Calculated properties

* SrAuSi [P3m1], neutral Au vacancy, 54-atom cell, from the pure elements: WC (remark: doubtful: it includes the strain energy of another functional's geometry) formation energy 2.38 eV
* GeSiO4 [P-421m], neutral Ge vacancy, 24-atom cell, from the pure elements: DFT (r2SCAN) formation energy 11.59 eV